Within DFT (PBEsol), the (001) surface of FeCo4Ni4 (space group I4/mmm) (5.2 Å film) is found to have a net magnetic moment of 1.41 μB per atom.

Within HSE06 hybrid DFT, the (0001) surface of In2Te (space group P-3m1) (slab thickness = 16.6 Å) is found to have a density of states within about 0.2 eV of the Fermi level of 0.298 states/eV per atom.

Within r2SCAN meta-GGA, neutral V_{Zn} (site 3 of 5) in ordered Mg0.375Zn0.625S (space group P3m1) (48-atom supercell, referenced to the pure elements) is found to have a formation energy of 4.90 eV.

The (110) surface of ordered ZnSe0.5Te0.5 (space group I-42d) (slab thickness = 6.2 Å) was studied in r²SCAN+rVV10, where its ionization potential equals 5.65 eV.

Within r2SCAN meta-GGA, PdLa4PSeS (space group P2/m) is found to have a formation energy of -1.80 eV per atom.

As measured, Al8Mn5 (R3m) has a formation enthalpy of -40.8 kcal/mol (298 K). gamma2-Al8Mn5 (space group R3m) was studied in MS-B86bl (remark: doubtful: it includes the strain energy of another functional's geometry), where its formation energy equals -0.13 eV per atom.

V substituting for Cr in Cr2Rh (space group Fd-3m) (1 in 16) was studied in r2SCAN meta-GGA, where its lattice constant a equals 6.639 Å, its mean distance from the doped site to its 6 nearest neighbours equals 2.372 Å and its change in volume per atom equals 0.554 %.

Within DFT-LDA, InPd14Mg (space group P4/mmm) is found to have a density of states within about 0.4 eV of the Fermi level of 1.225 states/eV per atom.